Computed values

Crystal  Case  Theory  Remark  Result
m-hafnium oxide  F–Ca complex (F(O)–Ca(Hf)), O site (3 × Hf, 2.04–2.14 Å), q = -1  r2SCAN  -  Bader charge on a single O atom at 2.2 Å from the defect centre -1.35 e; Bader charge on a single O atom at 2.3 Å from the defect centre -1.29 e; Bader charge on a single O atom at 2.4 Å from the defect centre -1.29 e; Bader charge on a single O atom at 2.7 Å from the defect centre -1.35 e; Bader charge on a single Hf atom at 2.7 Å from the defect centre 2.65 e; Bader charge on a single O atom at 2.9 Å from the defect centre -1.34 e
hydroxylated (0001) surface of hexagonal La₂O₃ with 10.0 OH groups per nm²  surface O atom (bonded to 2 H and 2 La; donating an H bond to O; 0.2 Å above the adsorbate-free surface's top heavy atom) beside reacted B2H6 (rearranged), adsorption density 0.83 nm⁻²  r2SCAN on r2SCAN+rVV10 geometries  one of several forms of this termination; the surface is metastable, as it has a lower form; other products may be lower; a little less sure, as it converged slowly  O Bader charge (core-hole state, incl. hole charge) -0.84 e